Computed values

transition-state theory on rev-vdW-DF2//r²SCAN+rVV10 run on α-cristobalite SiO2(101) with a single-silanol surface concentration of 4.9 × 10¹⁴ cm⁻², reaction O-SiH2(NMe2)* + NH3 → O-SiH2(NH2)* + HNMe2 (co-reactant's ligand exchange; following O-H* + SiH2(NMe2)2 → O-SiH2(NMe2)* + HNMe2; the grafted Si is bonded to one O of the surface), 1.63 nm² cell (remark: r2SCAN+rVV10 missed its lab check on barriers; a higher saddle may lie on the way) finished: log10 of the pseudo-first-order rate constant (s⁻¹) for reaction of a free site with the gas at 1 Torr and 100 °C = -2.3, log10 of the pseudo-first-order rate constant (s⁻¹) for reaction of a free site with the gas at 1 Torr and 200 °C = -1.8, log10 of the pseudo-first-order rate constant (s⁻¹) for reaction of a free site with the gas at 1 Torr and 300 °C = -1.4, log10 of the pseudo-first-order rate constant (s⁻¹) for reaction of a free site with the gas at 1 Torr and 400 °C = -1.2, log10(k_f/s⁻¹) at 100 °C starting from the adsorbed pre-reaction complex = 0.5, log10(k_f/s⁻¹) at 200 °C starting from the adsorbed pre-reaction complex = 2.6